The (110) surface of CoNi2Cu2Al5 [P4mm] (8.2 Å film) was studied in optPBE-vdW (remark: doubtful: it includes the strain energy of another functional's geometry), where its surface energy γ equals 1.36 J/m^2.
Within r²SCAN+SOC, the (110) facet of TaTcIrAl [F-43m, no. 216] (8.7 Å thick film) is found to have a density of states within about 0.2 eV of the Fermi energy of 0.519 states/eV per atom.
A Pd dopant on a Rh site in CrFeRh<sub>4</sub>Ga<sub>2</sub> [P4/mmm, no. 123] (substituted fraction x = 1/16) was studied in r²SCAN+rVV10, where its density of states within about 0.4 eV of the Fermi energy equals 0.515 states/eV per atom, its degree of spin polarisation around E<sub>F</sub> equals 27.00 %, its M<sub>tot</sub> per cell equals 32.61 Bohr magnetons and its highest spin magnetic moment among all atomic sites equals 3.453 Bohr magnetons.
Within MACE-MPA-0 (machine-learned potential), MgLa2Zn [P4/mmm] is found to have an atomic volume of 28.8 Å3/atom.
Y4SnSbSe2 [P2/m] was studied in WC, where its density of states within about 0.4 eV of the Fermi energy equals 0.308 states/eV per atom.
Na<sub>2</sub>ZnSiSe<sub>4</sub> [I-4, no. 82] was studied in DFT-r2SCAN, where its hole conductivity effective mass (directional harmonic mean) equals 0.572 m_e.
Within optB86b-vdW, a neutral Pd-on-Te antisite (next to 1 Pd, 2 Pt and 1 Se) in PtPdTe2Se2 [Pc] (24-atom cell, from the pure elements) (remark: doubtful: it includes the strain energy of another functional's geometry) is found to have a defect formation enthalpy ΔH<sub>f</sub> of 0.97 eV.
Within DFT (LDA), the (100) facet of ordered Zr<sub>0.5</sub>Ti<sub>0.5</sub>Si [Pmn2<sub>1</sub>, no. 31] (3.7 Å thick film) (remark: doubtful: it includes the strain energy of another functional's geometry) is found to have a surface energy γ of 2.26 J/m^2.
Within WC, a Cd dopant on a Ca site in ordered Sr<sub>0.5</sub>Ca<sub>0.5</sub>Si<sub>2</sub> [P-3m1, no. 164] (substituted fraction x = 1/4) is found to have a density of states within about 0.4 eV of the Fermi energy of 0.239 states/eV per atom.
Within PET-OMat-S (machine-learned potential), TaFe4Al3 [P4/mmm] is found to have an atomic volume of 12.5 Å3/atom.
Within DFT-HSE06, an In dopant on a Pb site (next to 4 S and 2 Se) in PbSnSSe [P2/m, no. 10] (substituted fraction x = 1/8) is found to have a theoretical occupied-unoccupied gap of 0.000 eV.
A neutral Au-on-Zn antisite defect in Y<sub>4</sub>Au<sub>3</sub>Zn [P4/mmm, no. 123] (cell size N<sub>atoms</sub> = 32) was studied in DFT-PBEsol, where its density of states within about 0.4 eV of the Fermi energy equals 0.719 states/eV per atom.
The (100) facet of PtAg<sub>2</sub> [P2/m, no. 10] (13.9 Å thick film) was studied in DFT-r2SCAN, where its work function Φ equals 4.76 eV.
A neutral B monovacancy (site 1 of 2) in YbAl<sub>3</sub>B<sub>4</sub>O<sub>12</sub> [R32, no. 155] (cell size N<sub>atoms</sub> = 40) was studied in TASK (remark: 4f levels left out; 4f moments left out), where its theoretical largest eigenvalue gap in the neighborhood of the Fermi level equals 5.720 eV and its theoretical occupied-unoccupied gap equals 0.839 eV.
Within DFT-PBEsol, a Ga dopant on a Sn site (8-fold site) in Rh<sub>5</sub>Sn<sub>3</sub> [Cmmm, no. 65] (substituted fraction x = 1/12) is found to have a substitutional energy of -0.29 eV.
Within DFT-HSE06, a Nb dopant on a Ta site in M'-type gadolinium tantalate (substituted fraction x = 1/4) is found to have a theoretical largest eigenvalue gap in the neighborhood of the Fermi level of 5.247 eV, a theoretical occupied-unoccupied gap of 5.247 eV, a M<sub>tot</sub> per cell of 28 Bohr magnetons and a highest spin magnetic moment among all atomic sites of 6.937 Bohr magnetons.
A Br dopant on a Te site in SrYCuSeTe<sub>2</sub> [Cmcm, no. 63] (substituted fraction x = 1/12) was studied in DFT-HSE06, where its theoretical largest eigenvalue gap in the neighborhood of the Fermi level equals 1.343 eV and its theoretical occupied-unoccupied gap equals 0.000 eV.
LiScAuAl [F-43m, no. 216] was studied in SCAN, where its hole conductivity effective mass (directional harmonic mean) equals 0.400 m_e.
A two-dimensional crystal of ScBr<sub>3</sub> (scandium bromide) [R-3, no. 148] (1 ML) was studied in HSE12, where its IP equals 8.30 eV.
A Re dopant on a Ta site (14-fold site) in Ta<sub>2</sub>Se [P4/nmm, no. 129] (substituted fraction x = 1/16) was studied in rev-vdW-DF2, where its density of states within about 0.4 eV of the Fermi energy equals 0.626 states/eV per atom.
A thin (001)-oriented layer of Ni<sub>5</sub>SnAs<sub>2</sub> (~11 Å thick, indexed on the ordered crystal's axes) was studied in DFT-r2SCAN, where its work function Φ equals 5.04 eV.
The (010) facet of LaAuS<sub>2</sub> [C2/m, no. 12] (11.5 Å thick film) was studied in HSE03, where its electron affinity χ equals 3.26 eV.
V<sub>3</sub>S<sub>4</sub> (trivanadium tetrasulfide) [P6<sub>3</sub>/m, no. 176] was studied in HSE12, where its theoretical electronic band gap equals 0.00 eV.
Sn substituting for In in HgIn2PbCl4 [C2/m] (1 in 6) was studied in DFT-PBEsol, where its theoretical largest eigenvalue gap in the neighborhood of the Fermi level equals 0.432 eV and its theoretical occupied-unoccupied gap equals 0.000 eV.